{"compound": "C17H18O4S", "space_group": "P21, #4", "method": "r2SCAN+rVV10", "minimum hydrogen–oxygen bond distance d_min [Å]": 0.97, "minimum carbon–hydrogen bond distance d_min [Å]": 1.08, "first-neighbor distance r(C–C) [Å]": 1.39, "minimum carbon–oxygen bond distance d_min [Å]": 1.42, "minimum oxygen–sulfur bond distance d_min [Å]": 1.44}